DFT results

| formula | symmetry | theory | energy of mixing ΔE_mix (reference states: In2Ga3AlAs6 and In2Ga3AlSb6, both in space group Cm) [meV atom⁻¹] |
|---|---|---|---|
| In2Ga3AlSbAs5 | No. 8 | DFT (PBEsol) | 26.17 |